First-principles data

Q: What does HSE06-D3(BJ)//r²SCAN+rVV10 give for the reaction Al(OH)2* + F* + H2O(g) → Al(OH)3* + HF(g) at the added Al atom (originally bonded to 5 F) on AlF3/α-AlF3(01-12) with one AlF3 unit added (1.92 nm² surface cell) (remark: not checked against measurements; a state is an ion pair, not a neutral adsorbed molecule)?
A: The reaction energy of the ligand uptake step is 0.07 eV.